Calculated properties

* (130) orthorhombic MnTiSb<sub>2</sub>O<sub>8</sub> surface (Cmmm), terminated by half a layer of Sb over 2 O: r²SCAN+U sphere-integrated magnetic moment of the topmost manganese atoms 3.42 μ_B
* (001) triclinic Cs<sub>2</sub>Ni(NO<sub>3</sub>)<sub>4</sub> surface (P-1), terminated by O over O and CsN: r²SCAN+U sphere-integrated magnetic moment of the topmost nickel atoms 1.68 μ_B
* (110) orthorhombic SrCu<sub>2</sub>O<sub>3</sub> surface (Cmmm), terminated by half a layer of O over Cu, O and Sr: DFT-r2SCAN sphere-integrated magnetic moment of the topmost copper atoms 0.36 μ_B
* (010) monoclinic LaCuMgFeO<sub>6</sub> surface (Pc), terminated by 2 O over MgO: DFT-r2SCAN sphere-integrated magnetic moment of the topmost iron atoms 2.23 μ_B, sphere-integrated magnetic moment of the topmost copper atoms 0.45 μ_B
* (010) monoclinic Sr<sub>2</sub>FeTaO<sub>6</sub> surface (P2<sub>1</sub>/c), terminated by half a layer of O over half a layer of O and Sr<sub>2</sub>FeTaO<sub>2</sub>: r²SCAN+U sphere-integrated magnetic moment of the topmost iron atoms 3.71 μ_B
* (100) monoclinic MnNb<sub>2</sub>Se<sub>4</sub> surface (C2/m), terminated by half a layer of Mn over Se: DFT-r2SCAN sphere-integrated magnetic moment of the topmost manganese atoms 4.08 μ_B
* (01-12) rhombohedral Hf<sub>2</sub>VFe<sub>3</sub> surface (R-3m), terminated by half a layer of VFe over Hf: DFT-r2SCAN sphere-integrated magnetic moment of the topmost iron atoms 2.39 μ_B, sphere-integrated magnetic moment of the topmost vanadium atoms 2.09 μ_B, sphere-integrated magnetic moment of the topmost hafnium atoms 0.33 μ_B
* Tm6ReO12 (R-3), (21-34) surface, ending in O (out of Tm6ReO12) over Tm6ReO11 (out of Tm6ReO12) and Tm6ReO12: DFT-r2SCAN (remark: 4f moments left out) sphere-integrated magnetic moment of the topmost rhenium atoms 0.00 μ_B
* (100) triclinic K<sub>2</sub>Mn(SO<sub>4</sub>)<sub>2</sub>·2H<sub>2</sub>O surface (P-1), terminated by O over O, O and H: r²SCAN+U sphere-integrated magnetic moment of the topmost manganese atoms 4.17 μ_B
* (10-10) TaMn<sub>2</sub> Laves phase surface, terminated by half a layer of Mn over 2 Mn and 2 Ta: DFT-r2SCAN sphere-integrated magnetic moment of the topmost manganese atoms 3.90 μ_B
* (10-1) triclinic C<sub>18</sub>H<sub>10</sub>Cl<sub>8</sub>CuF<sub>4</sub>N<sub>2</sub>S<sub>2</sub> surface (P-1), terminated by H over Cl: r²SCAN+rVV10 sphere-integrated magnetic moment of the topmost copper atoms 0.58 μ_B
* (112) orthorhombic MnSc<sub>2</sub>TeO<sub>8</sub> surface (Cmmm), terminated by 4 O over MnSc<sub>2</sub>Te: r²SCAN+U sphere-integrated magnetic moment of the topmost manganese atoms 2.43 μ_B
* Ba2TaMoO6 (Fm-3m), (110) surface, ending in 2 O over Ba2TaMoO2: r²SCAN+U sphere-integrated magnetic moment of the topmost molybdenum atoms 1.39 μ_B
* (001) monoclinic FeMo<sub>2</sub>S<sub>4</sub> surface (C2/c), terminated by half a layer of Fe over S: DFT-r2SCAN sphere-integrated magnetic moment of the topmost iron atoms 3.06 μ_B
* heideite (FeTi<sub>2</sub>S<sub>4</sub>), (20-1) facet, terminated by S over Ti: DFT-r2SCAN sphere-integrated magnetic moment of the topmost titanium atoms 0.25 μ_B, sphere-integrated magnetic moment of the topmost iron atoms 2.95 μ_B
* (11-1) triclinic CoIn<sub>2</sub> surface (P-1), terminated by In over Co: DFT-r2SCAN sphere-integrated magnetic moment of the topmost cobalt atoms 1.65 μ_B
* EuCuOSe (P4/nmm), (001) surface, ending in half a plane of Cu over Se: DFT-r2SCAN sphere-integrated magnetic moment of the topmost europium atoms 6.12 μ_B
* (01-1) triclinic PdAuF<sub>5</sub> surface (P-1), terminated by F over F and PdAuF: DFT-r2SCAN sphere-integrated magnetic moment of the topmost palladium atoms 1.26 μ_B
* HfV2O6 (C2/m), (010) surface, ending in HfV2O6 over HfV2O6: r²SCAN+U sphere-integrated magnetic moment of the topmost vanadium atoms 0.71 μ_B
* (001) monoclinic MgGa<sub>2</sub>V<sub>3</sub>O<sub>8</sub> surface (C2/m), terminated by half a layer of Mg over Ga: DFT-r2SCAN sphere-integrated magnetic moment of the topmost vanadium atoms 1.41 μ_B
* BaCoN3 (C2/m), (001) surface, ending in N over N: DFT-r2SCAN sphere-integrated magnetic moment of the topmost cobalt atoms 1.05 μ_B
* (010) orthorhombic CeOs<sub>2</sub>B<sub>2</sub> surface (Fddd), terminated by B over CeOs<sub>2</sub>: DFT-r2SCAN sphere-integrated magnetic moment of the topmost cerium atoms 0.98 μ_B
* MnZr(BO3)2 (R-3), (0001) surface, ending in half a plane of Mn over BO3: r²SCAN+U sphere-integrated magnetic moment of the topmost manganese atoms 3.95 μ_B
* Mn(SO4)2 (C2/m), (010) surface, ending in 2 O over MnS2O4: r²SCAN+U+rVV10 sphere-integrated magnetic moment of the topmost manganese atoms 2.75 μ_B